Simulation summary

| Crystal | Case | Functional | Remark | Result |
|---|---|---|---|---|
| amorphous InGaZnO_x (In/Ga/Zn molar ratio 2/1/1) | 10 O atoms (those within 4 Å of the defect) at an O vacancy (charge +2; the missing O was bonded to 1 In and 2 Ga; nearest metals Ga at 2.3 Å, In at 2.5 Å, Ga at 2.6 Å, In at 3.1 Å and In at 3.6 Å) | r2SCAN | not checked against measurements; a learned potential made the glass; without the cell's charged background, about 0.2 eV higher per unit of positive charge | mean initial-state O 1s core-level shift (CLS) in binding energy vs. the same atoms without the defect -0.26 eV |
| amorphous phosphosilicate with a 1:8 phosphorus-to-silicon atom ratio (represented by Si₃₂P₄O₇₄) | reaction P=O + HF → P(F)-OH of one molecule with one P=O bond, at one 1.45 Å bond picked for a low transition state, with the attacked P bonded to 4 O, and the double bond's O to 1 P, at the transition state | r2SCAN+rVV10 | the glass is a bond-switching model; other bonds change too; the highest of 2 saddles | net atomic charge on the attacked P (Bader) 3.78 e; net charge of the double-bond O atom (Bader partitioning) -1.40 e; Bader charge q of the F from the incoming molecule -0.82 e; net atomic charge of the transferred H from Bader analysis 0.68 e |